Calculated properties

Compound	Symmetry	Theory	Mean Bader charge (Ra) [e]	Mean Bader charge (O) [e]	Mean Bader charge (I) [e]	Mean Bader charge (F) [e]
Ra2OIF	C2/m	r²SCAN+rVV10	1.58	-1.49	-0.80	-0.88